Q: What does AK13 give for AsSc3Te4Zn (#1) (remark: doubtful)?
A: The average electron effective mass is 3.70 mₑ.